Formula & Symmetry & Method & Formation energy [eV/atom] \\
\hline
ScYO2 & R-3m & r²SCAN & -3.18 \\